First-principles data

Task: estimate the rev-vdW-DF2//r2SCAN+rVV10 result for a rearranged form of bare C54-TiSi2(001), after adsorbing 3.8 Br per nm² (1.57 nm² cell) (remark: a rebuilt layer, which a real surface needn't reach).
Answer: work function 5.22 eV and change in work function from the unmodified surface 0.64 eV

Q: What does r²SCAN give for one H atom captured in an O vacancy in a-InSnZnO_x (In:Sn:Zn = 4:1:1) (remark: a learned potential made the glass; not checked against measurements; leaves out levels buried in the valence band; some of its traps are shallow in r2SCAN, and may ionise in a larger cell)?
A: The standard deviation over sites of the filled Kohn-Sham defect level (charge -1) is 0.44 eV.

Task: estimate the optB88-vdW//rev-vdW-DF2 result for H on RuAl(100), Al-terminated and precovered with 13.6 H adatoms/nm² (surface cell area 1.61 nm²) (remark: the same calculation in rev-vdW-DF2 missed its lab check on clean surfaces; the clean surface's cell may differ in width).
Answer: change in adsorption energy from the clean surface (positive if weaker) -0.05 eV

Task: estimate the HISS result for hydrogen interstitial (H_i) in a-In-Ga-Zn-O with In:Ga:Zn = 1:3:2 (Δμ = 0 relative to ½H₂, E_F = CBM, sample 6 with 168 atoms) (remark: a learned potential made the glass; not checked against measurements).
Answer: formation energy at the most stable site (charge -1, counting only the hydride at -1) 0.18 eV

Task: estimate the r²SCAN result for the recoil ejection of N from the surface of initially clean Cu(110) surface with N at a coverage of 11.2 × 10¹⁴ cm⁻² (N knocked outward at 0° to the surface normal, no atom higher, 4 N-Cu bonds to the substrate, 0.72 nm² supercell at 0 K).
Answer: mean length of its N-Cu bonds to the surface (before the kick) 1.82 Å, Bader charge of the kicked N (before the kick) -1.11 e and mean Bader charge of the Cu bonded to it (before the kick) 0.51 e

Q: What does r2SCAN+rVV10 give for a surface Ta atom (bonded to 10 Ta, and to 2 Cl and Mo of the adsorbate; 0.2 Å above the adsorbate-free surface's top heavy atom; one of 2 alike) beside reacted MoCl5 (split into Mo (on Ta) and 5 × Cl (on Ta)) on clean (110) surface of tantalum (0.81 nm⁻² coverage) (remark: other products may be lower)?
A: The shortest bond length Ta-Ta is 2.82 Å, the longest bond length Ta-Ta is 3.41 Å, the shortest bond length Ta-Cl (to the adsorbate) is 2.66 Å, the longest bond length Ta-Cl (to the adsorbate) is 2.68 Å and the bond length Ta-Mo (to the adsorbate) is 2.76 Å.

Task: estimate the HSE06-D3(BJ)//r2SCAN+rVV10 result for the reaction CH3* + H* → CH4(g) (recombinative desorption) at two neighbouring top atoms (N-CH3 and N-H) on otherwise hydrogen-covered InN(0001̄) surface (three-quarters of the surface atoms H-terminated, A = 1.30 nm² per cell) (remark: r2SCAN+rVV10 missed its lab check on barriers; a higher saddle may lie on the way; a spin crossing wasn't calculated; its electronic state is in doubt; the saddle covers only part of the step).
Answer: activation barrier 4.05 eV and reverse barrier (from the adsorbed products) 0.37 eV

Q: What does LAK with a full core hole on r2SCAN geometries give for an O atom (neighbours Ga at 1.94 Å (which has 4 O), Zn at 2.07 Å (4 O), In at 2.08 Å (4 O), Zn at 2.18 Å (4 O)) in amorphous InGaZnO4 of low density (4.75 g/cm³) (defect-free, quenched sample 8, 1 eV broadening, energy scale calibrated to ZnO's measured peak) (remark: not checked against measurements; a learned potential made the glass)?
A: The peak cross-section of the O K-edge absorption (1st of 3 peaks) is 1.00 Mb, the peak cross-section of the O K-edge absorption (2nd of 3 peaks) is 0.49 Mb and the peak cross-section of the O K-edge absorption (3rd of 3 peaks) is 0.54 Mb.